Calculated properties

1. CaScGe [Pnma, orthorhombic]: r2SCAN shear modulus 35 GPa, Young's modulus 86 GPa